Within HSE06 on r²SCAN+rVV10 geometries, an unsupported 6-cation-layer HfO$_2$ (110) slab cleaved from the tetragonal P42/nmc phase (indexed with a = 3.6 Å, b = 3.6 Å, c = 5.2 Å, coverage of 2 H$_2$O per 26 Å² on each surface) (remark: not checked against measurements; it may have no barrier to the lower form; only metastable) is found to have an energy relative to the bulk monoclinic (P21/c) phase and free H2O at 0 K of 117.1 meV per cation.

Within r²SCAN on r²SCAN+rVV10 geometries, a substrate-free Hf$_{0.5}$Zr$_{0.5}$O$_2$ film 6 cation layers thick, cut parallel to the (010) plane of the non-polar Pbcn crystal (indexed using lattice parameters 4.9, 5.7 and 5.2 Å, alternating planes of hafnium and zirconium, uptake of 1 H$_2$O per 26 Å² cell on each face) (remark: not checked against measurements; it may have no barrier to the lower form; only metastable) is found to have an energy relative to the bulk monoclinic (P21/c) phase and free H2O at 0 K of 272.0 meV per cation.

Within HSE06 on r²SCAN+rVV10 geometries, a free-standing (100) film of 6 cation layers cut from monoclinic (P21/c) ZrO2 (with 3 H2O taken up on each face per 28 Å² cell) (remark: not checked against measurements) is found to have an energy relative to the bulk monoclinic (P21/c) phase and free H2O at 0 K of -71.9 meV per cation.